First-principles data

DFT-LDA predicts that a Cr(Al) center in beta-aluminium titanate (8.33% Cr doping) has a M_tot per cell of 3 μ_B and a largest atomic spin magnetic moment of 2.866 μ_B.
AM05 predicts that a neutral B interstitial in GaAlBAs3 (space group Cm) (36-atom cell) (remark: doubtful) has a M_tot per cell of 0.254 μ_B and a largest atomic spin magnetic moment of 0.020 μ_B.
N12 gives Sb substituting for Se (14-fold site) in La4N2Se3 (space group C2/c) (1 in 12) a M_tot per cell of 1 μ_B and a largest atomic spin magnetic moment of 0.198 μ_B.
r²SCAN predicts that a Bi(Si) center (site 1 of 4) in TiSi2C3 (space group Cm) (1/16 substitution) has a M_tot per cell of 1 μ_B and a largest atomic spin magnetic moment of 0.112 μ_B.
GGA-PBEsol predicts that a Cu(S) (q = 0) center in a sheet of Cu2CrS4 (28-site supercell) has a M_tot per cell of 1 μ_B and a largest atomic spin magnetic moment of 0.500 μ_B.
r²SCAN+D3(BJ) gives an As(O) center (site 3 of 4) in CaGa4O7 (space group C2/c) (1/14 substitution) a M_tot per cell of 1 μ_B and a largest atomic spin magnetic moment of 0.395 μ_B.
r²SCAN gives a Cu(S) (q = 0) center in Cu3VS2Te2 (space group Cmm2) (32-site supercell) a M_tot per cell of 1 μ_B and a largest atomic spin magnetic moment of 0.890 μ_B.
DFT-LDA gives a Cu(Al) center (next to 3 C) in Al6C3N2 (space group R-3m) (4.17% Cu doping) (remark: doubtful) a M_tot per cell of 0.000 μ_B and a largest atomic spin magnetic moment of 0.000 μ_B.
GGA-PBEsol predicts that a W(Zn) center in LiNbO3-type zinc metatitanate (space group R3c) (1/8 substitution) has a M_tot per cell of 1.996 μ_B.
AK13 gives an In(Cd) center in CdCr2SnO6 (space group R3) (1/4 substitution) a M_tot per cell of 25 μ_B and a largest atomic spin magnetic moment of 3.128 μ_B.
r²SCAN+D3(BJ) predicts that a Ru(Cu) center in copper(I) dicyanamide (CuC2N3) (space group Cmcm) (1/6 substitution) has a M_tot per cell of 3 μ_B and a largest atomic spin magnetic moment of 2.354 μ_B.
WC predicts that a Mg(Se) (q = 0) center (site 2 of 2) in MgZn5Se2Te4 (space group P3m1) (36-site supercell) has a M_tot per cell of 0.000 μ_B and a largest atomic spin magnetic moment of 0.000 μ_B.